DFT results

Within optB88-vdW//rev-vdW-DF2, the reaction Ni(tmeda)Cl* + Al(CH3)3Cl* → Ni(tmeda)(CH3)Cl* + Al(CH3)2Cl* on Al-terminated Ni2Al3(10-11) (tmeda: tetramethylethylenediamine) (remark: the same calculation in rev-vdW-DF2 missed its lab check) is found to have an activation barrier from the separately adsorbed reactants of 1.07 eV.
the reaction Rh(hfac)(CO)2* + H* → Rh(CO)2* + Hhfac* on Rh(100) (Hhfac: hexafluoroacetylacetone (enol), hfac: hexafluoroacetylacetonate) was studied in RPBE//rev-vdW-DF2, where its activation barrier from the separately adsorbed reactants equals 1.47 eV.
Within RPBE//rev-vdW-DF2, MoO2I2* + Si* → MoO2I* + SiI* over Mo(321) at an Si precoverage of 5.4 per nm² (supercell area of 1.11 nm²) (remark: it may split as it lands) is found to have an activation barrier from the separately adsorbed reactants of 0.62 eV.
the elementary step Al(N(CH3)2)3* + ZrBr4* → Al(N(CH3)2)3Br* + ZrBr3* over the Al-terminated D023 ZrAl3(110) slab was studied in RPBE//rev-vdW-DF2, where its activation barrier from the separately adsorbed reactants equals 1.20 eV.
Within RPBE//rev-vdW-DF2, the reaction HfCpCl3* + H* → HfCpCl2* + HCl* on Si-terminated HfSi(210) (axes b < c < a) (remark: a reactant or product has no intact minimum) is found to have an activation barrier from the separately adsorbed reactants of 1.52 eV.
Within RPBE//rev-vdW-DF2, BH3* + Cl* → BH2* + HCl* over Ru(0001) at an Cl precoverage of 5.9 per nm² (supercell area of 1.02 nm²) is found to have an activation barrier from the separately adsorbed reactants of 1.84 eV and a reverse activation barrier from the separately adsorbed products of 1.24 eV.
Within optB88-vdW//rev-vdW-DF2, the reaction H2* + Cl* → HCl* + H* on Ir(111) precovered with 7.8 Cl per nm² (supercell area of 1.03 nm²) (remark: the same calculation in rev-vdW-DF2 missed its lab check on clean surfaces' barriers; the layer rearranges into a higher form than its reference, and a lower one may exist; the search may have missed a lower arrangement of the layer) is found to have an activation barrier from the separately adsorbed reactants of 0.42 eV and a reverse activation barrier from the separately adsorbed products of 0.56 eV.
Within RPBE//rev-vdW-DF2, the reaction Mo(N(CH3)2)4* + H* → Mo(N(CH3)2)3* + HN(CH3)2* on Si-terminated tetragonal MoSi2(112) (remark: the surface itself rearranges; the barrier may be far too high, as the path may not begin at the reactant's lowest pose; only an estimate, as no saddle converged; further bonds break past the saddle) is found to have an activation barrier from the separately adsorbed reactants of 1.76 eV.
Within RPBE//rev-vdW-DF2, the reaction TiCl4* + H* → TiCl3* + HCl* on Si-terminated C54-TiSi2(111) precovered with 17.6 H per nm² (1.36 nm² cell) (remark: the surface itself rearranges; the layer has a lower arrangement that the search missed; the barrier may be too high, as the path starts above the reactants' lowest state; the layer rearranges into a higher form than its reference, and a lower one may exist; the search may have missed a lower arrangement of the layer; may include a further rebuilding of the surface) is found to have an activation barrier from the separately adsorbed reactants of 2.09 eV.
AlH2_ads + CuI_ads → AlH2I_ads + Cu_ads on mixed Al/Cu-terminated η2-CuAl(001) (b < c < a) was studied in optB88-vdW//rev-vdW-DF2 (remark: the same calculation in rev-vdW-DF2 missed its lab check; the saddle is only one stage's, and another may be higher; DFT didn't follow the whole path), where its activation barrier from the separately adsorbed reactants equals 0.47 eV.
Within rev-vdW-DF2, the reaction cyclo[C(CO)CHCHCHCH]* + O* → cyclo[C(CO)CCHCHCH]* + OH* on Pt(111) (remark: this method missed its lab check) is found to have an activation barrier from the separately adsorbed reactants of 1.49 eV.
the reaction Al(C2H5)* + H* → Al* + C2H6* on Al/Cu-terminated θ-CuAl2(101) was studied in rev-vdW-DF2 (remark: this method missed its lab check), where its activation barrier from the separately adsorbed reactants equals 1.49 eV.
the reaction H2* + Cl* → HCl* + H* on Al/Sc-terminated Al3Sc(111) precovered with 8.6 Cl per nm² (1.16 nm² cell) was studied in optB88-vdW//rev-vdW-DF2 (remark: the same calculation in rev-vdW-DF2 missed its lab check on clean surfaces' barriers), where its activation barrier from the separately adsorbed reactants equals 1.40 eV and its reverse activation barrier from the separately adsorbed products equals 0.52 eV.